intermetallic MgRh2Al (#123) / r2SCAN meta-GGA / imaginary part of the dielectric constant due to interband transitions at 3 eV 9.7 / imaginary part of the dielectric constant due to interband transitions at 5 eV 4.4